Simulation summary

Compound, Symmetry, Functional, Magnetic moment [μB per atom]
Co3Pt5, P4/mmm, PBEsol+SOC, 0.90